First-principles data

## Ni6Pt2Co6FeMn [I-42m]
PBEsol results
magnetic moment per atom: 1.25 μB/atom

## NiAs, (11-20) film, about 7 Å thick, with Fe for the outermost Ni
PBEsol results
magnetic moment per atom: 0.34 μB/atom

## VTiO4 [P21/m]
PBEsol results
magnetic moment per atom: 0.17 μB/atom

## PdCo2Mn [P4mm]
r2SCAN results
magnetic moment per atom: 1.95 μB/atom

## CoPt2Ni [Pmmm]
PBEsol results
magnetic moment per atom: 0.84 μB/atom

## CoRh [P-6m2]
r2SCAN+rVV10 results
magnetic moment per atom: 1.34 μB/atom

## L12-ordered PtFe3(111), t_film = 8.5 Å
PW91 results
magnetic moment per atom: 2.20 μB/atom

## VO2(B) [C2/m], (100) surface, 17.2 Å film
PBEsol results
magnetic moment per atom: 0.33 μB/atom